First-principles data

rev-vdW-DF2 gives HfCp(NMe2)3 adsorbed on bare Ru(0001) (coverage 0.99 per nm², intact) (remark: the same calculation in r2SCAN+rVV10 missed its lab check) an E_ads (negative for stable adsorption) of -2.82 eV.